At the DFT (LDA) level, a (101) slab of V$_{8}$Cr (I4/mmm) (5.6-Å-thick slab) shows a work function of 4.07 eV.
According to r2SCAN+SOC, a (10$\bar{1}$0) slab of La$_{2}$Pd$_{3}$Zn$_{6}$ (P$\bar{6}$2m) (19.8-Å-thick slab) has a work function of 3.52 eV.